{"formula": "gaseous MoClBr", "case": "name: bromochloromolybdenum", "xc": "ωB97M-V without VV10//ωB97X-D3(BJ)", "remark": "not checked against measurements", "isotropic static electronic polarizability [Å3]": 11.9}
{"formula": "isolated slab with 2 metal-atom layers built from bulk P42/nmc HfO2 in the (110) orientation", "case": "indexing cell 3.6 Å × 3.6 Å × 5.2 Å, H2O uptake of 2 per 26 Å² per side", "xc": "PBEsol on r2SCAN+rVV10 geometries", "remark": "not checked against measurements; sensitive to the arrangement of H", "magnitude of the vacuum-level offset between the two faces [eV]": 0.01}
{"formula": "H transfer from adsorbed COH to the Ni/Si-terminated NiSi(010) surface (unit cell with b < a < c) to give CO* and H*", "xc": "RPBE//rev-vdW-DF2", "ETS − EIS, with the adsorbed reactant as initial state [eV]": 0.62}
{"formula": "Si0.5Ge0.5(100)-(2×1), with one F on each dimer atom", "case": "etch step (*Ge)(*Si)SiF2 + HF(g) → (*Si)SiF3 + *GeH (HF breaking the Si-Ge back bond; once the site has reacted with 1 F2), initial bond lengths of one Si at the site: Si–F 1.59 and 1.59 Å, Si–Si 2.34 Å, Si–Ge 2.38 Å, 1.22 nm² surface cell", "xc": "r2SCAN+rVV10", "remark": "this method missed its lab check on barriers; one random arrangement of the alloy", "E(TS) − E(adsorbed state) [eV]": 1.41, "apparent activation barrier relative to the separated reactants [eV]": 0.88, "activation energy of the reverse reaction [eV]": 1.99}
{"formula": "gaseous NbO(NH2)2⁻", "case": "singlet, anion of: diamidooxoniobium", "xc": "r2SCAN-D4//ωB97X-D3(BJ)", "triplet energy relative to the singlet (without ZPE) [eV]": 0.30}
{"formula": "W native oxide, modeled as a-WO3 with 4.1 OH/nm²", "case": "reaction O-H* + Hf(NMe2)4 → O-Hf(NMe2)3* + HNMe2 (Hf(NMe2)4 = tetrakis(dimethylamido)hafnium) at a full inhibitor layer of (dimethylamino)trimethylsilane (bound by SiMe3(NMe2) + H* → SiC3H9* + C2H7N; 2.7 per nm²), 1.46 nm² supercell", "xc": "r2SCAN+rVV10", "remark": "not checked against measurements; a surface atom is drawn up, over an unknown barrier; one patch of a glass that a learned potential made", "energy change of reaction from isolated reactants to adsorbed products [eV]": 0.72, "overall energy change of reaction from isolated reactants to isolated products [eV]": 1.63}
{"formula": "Ta", "sg": "Im-3m, no. 229", "case": "H-N pair (interstitial H and interstitial N), cell with 108 lattice sites, solute–solute distance 3.22 Å, 1 bridging host atom, H 4-fold and N 6-fold coordinated to Ta", "xc": "r²SCAN", "remark": "not checked against measurements", "binding energy (positive for attraction) [eV]": -0.162}
{"formula": "3C-SiC", "sg": "F-43m", "case": "K on C's site, charge +3, no free-carrier scattering", "xc": "r2SCAN + T-matrix and Boltzmann transport", "remark": "this method missed its lab check on dopants that give free carriers; the defect's scattering is probably a little low; may not be converged in the phonon mesh", "defect concentration at which κ_latt(300 K) is 10% below its defect-free value [cm^-3]": 3.8e+18, "defect concentration at which κ_latt(300 K) is 50% below its defect-free value [cm^-3]": 5.9e+19}
{"formula": "bare Cu(111)", "case": "ordered monolayer of the thiol C6HF5S (R-SH → RS* + ½ H2, R = pentafluorophenyl), 3.04 molecules per nm², 1 per cell", "xc": "BEEF-vdW on rev-vdW-DF2 geometries", "remark": "this kind of calculation missed its lab check; without the metal adatoms that real thiolates bind; such changes were mostly too negative", "ΔWF upon coating [eV]": 0.41}
{"formula": "CH3C(CH2)NC(CH3)NC(CH2)CH2 adsorption on Ni-terminated δ-Ni2Si(100), axes ordered b < a < c", "xc": "optB88-vdW//rev-vdW-DF2", "remark": "the same calculation in rev-vdW-DF2 missed its lab check", "ΔEf (vs. CH4(g), NH3(g), H2(g)) [eV]": 6.80}
{"formula": "Si(100)-(2×1) with two Cl atoms per dimer, one at each end", "case": "I atom (bonded to Si of the surface) of reacted HfI4 (split into ClHfI3 (with Cl from the slab, with no bond to the surface) and I (on Si)), adsorbate coverage of 0.85 per nm²", "xc": "PBEsol ΔSCF on r2SCAN+rVV10 geometries", "remark": "not checked against measurements; other products may be lower", "I 3d5/2 core-level shift (CLS) from the line of I bound to Hf in gas-phase HfI4 [eV]": -1.36}
{"formula": "interstitial H in amorphous In-Ga-Zn-O with an In:Ga:Zn atomic ratio of 2:1:3", "case": "simulation cell of 162 atoms, sample ID 6", "xc": "HSE06 (relaxed in HSE06) + transition-state theory with r2SCAN prefactors", "remark": "a learned potential made the glass; the activation energy is too high, to judge by measurements", "log10 D (cm²/s) at 100 °C, q = +1": -20.2, "log10 D (cm²/s) at 200 °C, q = +1": -16.1, "log10 D (cm²/s) at 300 °C, q = +1": -13.5, "log10 D (cm²/s) at 400 °C, q = +1": -11.6}
{"formula": "Y- and F-doped o-Hf0.5Zr0.5O2 (Pca2₁), Y on 6.25% of cation sites and F on 3.12% of anion sites", "case": "relaxed lattice parameters and positions (zero stress), one Hf15Zr15Y2O62F2 SQS, no configurational averaging", "xc": "r2SCAN+rVV10", "volume per cation site [Å3]": 33.89, "mean polar shift of the anions from ideal fluorite positions [Å]": 0.284}
{"formula": "intermediate (IM) on the aqueous-phase pathway for Ga–N bond breaking by HCl in the GaCl2(H2O)-NH2 cluster model of GaN", "case": "3 further explicit waters, etchant at 1 mol/L, its parts already together, a path on which the metal first binds the new group; at this point: with the bond whole and a new group other than water on the metal", "xc": "B3LYP-D4/C-PCM", "Ga–N_LG distance (LG: leaving group) [Å]": 1.980}
{"formula": "formation of solid molybdenum from MoF6(g) and 3 H2(g) with release of 6 HF(g)", "xc": "rev-vdW-DF2", "remark": "this method missed its lab check, putting depositions too far uphill", "electronic energy change of the reaction, ΔE [eV]": 1.44, "Gibbs free energy change at 200 °C for gaseous reactants and products each at 1 bar [eV]": 0.23, "Gibbs free energy change at 300 °C for gaseous reactants and products each at 1 bar [eV]": -0.10, "Gibbs free energy change at 400 °C for gaseous reactants and products each at 1 bar [eV]": -0.42}
{"formula": "amorphous SiO2 with 4.1 OH per nm²", "case": "reaction RuCpEt(CO)2 → Ru(C5H5)Et(CO)* + CO (RuCpEt(CO)2 = dicarbonyl(cyclopentadienyl)(ethyl)ruthenium), 1.45 nm² cell", "xc": "rev-vdW-DF2//r2SCAN+rVV10", "remark": "r2SCAN+rVV10 missed its lab check on barriers; one patch of a glass that a learned potential made; the slab has a lower form", "surface reaction barrier starting from the adsorbed state [eV]": 2.38, "ΔETS (vs. separated reactants) [eV]": 1.41}
{"formula": "clean Ir(111) surface", "case": "surface Ir atom (bonded to 9 Ir, and to N of the adsorbate; 0.1 Å above the adsorbate-free surface's top heavy atom; one of 2 alike) beside the adsorbed product of the step N2H4 → NH2* + NH2* (N2H4 dissociates at its N-N bond), adsorbate coverage of 0.98 per nm²", "xc": "r2SCAN on r2SCAN+rVV10 geometries", "remark": "the product may have lower forms", "Bader atomic charge q(Ir) in the electronic ground state [e]": 0.13, "QTAIM charge of Ir in the presence of the core hole, including the hole's charge [e]": -0.03}
{"formula": "Ru1 Sb1", "sg": "Pnma, no. 62", "xc": "r2SCAN + Boltzmann transport", "remark": "this method missed its lab check; the mean free path is too short for Boltzmann transport to be reliable", "ρa(295 K), phonon-limited [μΩ cm]": 99.1, "ρph along the b axis at 295 K [μΩ cm]": 35.4, "ρph along the c axis at 295 K [μΩ cm]": 70.7, "orientationally averaged phonon-limited resistivity at 295 K [μΩ cm]": 57.2}
{"formula": "OH- and NH-terminated β-Si3N4(0001) (6.0 OH/nm², 6.0 NH/nm²)", "case": "reaction O-H* + Ru(chd)(CO)3 → O-Ru(CO)3(chd·H)* (Ru(chd)(CO)3 = tricarbonyl(1,3-cyclohexadiene)ruthenium), in-plane cell area 1.50 nm², pressure of the gas 10 Pa", "xc": "transition-state theory on ωB97M-V//r2SCAN+rVV10", "remark": "r2SCAN+rVV10 missed its lab check on sticking probabilities; a lower path may exist; the product can fall back, so it assumes a further step that takes 1 s; the slab has a lower form; with estimated vibrations", "log₁₀ of the net reaction rate per surface site (s⁻¹) at 150 °C, side reactions ignored": -12.8, "log₁₀ of the net reaction rate per surface site (s⁻¹) at 250 °C, side reactions ignored": -13.0, "log₁₀ of the net reaction rate per surface site (s⁻¹) at 350 °C, side reactions ignored": -13.2, "log₁₀ of the net reaction rate per surface site (s⁻¹) at 450 °C, side reactions ignored": -13.3}
{"formula": "the product complex of the gas-phase ligand exchange NbF5 + AlCl3 → NbClF4 + AlCl2F", "case": "singlet", "xc": "ωB97M-V//ωB97X-D3(BJ)", "remark": "not checked against measurements", "ΔH_298 with respect to the isolated reactants [kJ/mol]": -135.0}
{"formula": "a-InZnO (In:Zn = 5:1)", "case": "O atom (bonded to 2 In and 1 Zn; to 3 In and 1 Zn without the defect; 2.62 Å from the defect) at an O vacancy (charge 0; the missing O was bonded to 4 In; nearest metals In at 2.1 Å, In at 2.2 Å, In at 2.6 Å, In at 2.7 Å and Zn at 3.3 Å)", "xc": "r²SCAN", "remark": "such values missed their lab check; a learned potential made the glass; the structure isn't a minimum in HSE06", "¹⁷O quadrupole coupling constant (C_Q) [MHz]": 3.53, "electric field gradient asymmetry parameter": 0.52}
{"formula": "the aqueous reaction HF + H16Si10 (SMILES [SiH2]1[SiH]2[SiH2][SiH]3[SiH2][SiH]1[SiH2][SiH]([SiH2]2)[SiH2]3) → H15FSi10 (SMILES F[Si]12[SiH2][SiH]3[SiH2][SiH]([SiH2][SiH]([SiH2]3)[SiH2]1)[SiH2]2) + H2", "case": "undissociated molecules at 1 mol/L in pure water, no explicit solvent", "xc": "PBE0-D3(BJ)/SMD//B3LYP-D4", "remark": "checked against only a few measurements; the continuum hydrates HF too weakly", "ΔG of reaction (25 °C) [kJ/mol]": -60.0}
{"formula": "the gas-phase dissociative electron attachment e⁻ + NiS → Ni + S⁻", "xc": "r2SCAN-D4//ωB97X-D3(BJ)", "remark": "not checked against measurements; an electronic state is unsure", "thermochemical threshold Eth(0 K) [eV]": 1.77}
{"formula": "AlClI on Al-terminated Al3Ta(110)", "xc": "RPBE//rev-vdW-DF2", "remark": "the same calculation in rev-vdW-DF2 missed its lab check", "formation energy relative to Al(s), HCl(g), HI(g) and H2(g) [eV]": -2.63}
{"formula": "one excess H2O in molecular or dissociated (2 OH) form in a-InGaZnO (In/Ga/Zn = 1/3/6)", "xc": "HSE06 (relaxed in HSE06)", "remark": "a learned potential made the glass; not checked against measurements, and a related check on crystals missed", "standard deviation over sites beside voids of the energy as two hydroxyls less that as the whole molecule [eV]": 0.36}
{"formula": "Pt2 Sc1 Sn1", "sg": "Fm-3m, no. 225", "case": "r2SCAN-optimized geometry", "xc": "r2SCAN + Boltzmann transport with a constant mean free path", "remark": "this method missed its lab check; the lattice has imaginary phonons at 295 K in one or more functionals; the bands' parts of the mean Hall coefficient nearly cancel, so unequal scattering could change even its sign", "low-field ordinary Hall constant at 295 K (positive if hole-like) [×10⁻¹⁰ m³/C]": 0.129}
{"formula": "diamond-cubic Ge", "sg": "Fd-3m, no. 227", "case": "F at an interstitial site complexed with P at a substitutional site (F_i–P_Ge), at the measured lattice, charge 0, C3v symmetry, local vibrational mode: the highest of 2, 2-fold degenerate", "xc": "r²SCAN", "remark": "the cell may be too small", "harm. freq. [cm^-1]": 338, "harmonic frequency calculated in the 64-atom host supercell with one k-point [cm^-1]": 345}
{"formula": "Al5 Mo1", "sg": "R-3c, no. 167", "case": "jump of one host Al atom into a neighboring Al vacancy, start site Al 12c, end site Al 18e, hop length 2.76 Å, fractional (Δx, Δy, Δz) = (0.32, 0.33, -0.09)", "xc": "r2SCAN + a wind-force scattering model", "remark": "this method missed its lab check; the calculated sign isn't robust; its sign is often wrong in transition metals", "K (= Z*w·ρ, j ∥ jump direction, negative along the electron flow) [μΩ cm]": -5, "electron-wind coefficient K = Z*_wind ρ for current along c (negative for a push along the electron flow) [μΩ cm]": -1, "electron-wind parameter K, effective wind charge number multiplied by resistivity, current in the basal plane perpendicular to c (negative sign: push along the electron flow) [μΩ cm]": -13}
{"formula": "gas-phase reaction Sn(NMe2)4 → Sn(NMe2)3 + NMe2", "xc": "a collision-limit estimate on CCSD(T)//PBE0-D3(BJ)", "remark": "not checked against measurements", "log10 k∞ (s⁻¹), upper bound, 200 °C": -6.3, "log10 k∞ (s⁻¹), upper bound, 300 °C": -1.6, "log10 k∞ (s⁻¹), upper bound, 400 °C": 1.7}
{"formula": "dissociation of surface-bound cyclo[CCHCHCHCHCH] into cyclo[CCCHCHCHCH]* and H* on Mo3Si(110) terminated by Si", "xc": "r2SCAN+rVV10//rev-vdW-DF2", "remark": "not checked against measurements", "energy of reaction with all species adsorbed separately [eV]": 0.40}
{"formula": "gaseous HfClBr2", "case": "name: dibromochlorohafnium", "xc": "ωB97M-V//ωB97X-D3(BJ)", "Hf 5d character of the excess-electron orbital in the relaxed anion [%]": 54, "Hf 6s character of the excess-electron orbital in the relaxed anion [%]": 39, "residual weight of the relaxed anion's extra-electron orbital after projecting out the occupied free-atom shells [%]": 6, "root-mean-square radius of the excess electron's orbital at the optimized anion geometry [Å]": 2.0}
{"formula": "α-AlF3(01-12) decorated with a single added AlF3 unit", "case": "ligand transfer F* + GaCl3 → Cl* + GaFCl2, which hands Cl to the added Al atom (originally bonded to 5 F), 1.92 nm² surface cell", "xc": "rev-vdW-DF2//r2SCAN+rVV10", "remark": "not checked against measurements", "E_ads before reaction (negative = bound) [eV]": -1.56, "ΔEr from isolated reactants to desorbed products [eV]": 0.66, "reaction energy from the separated reactants to the adsorbed products, before desorption [eV]": -0.60, "E_des of the gaseous product [eV]": 1.26}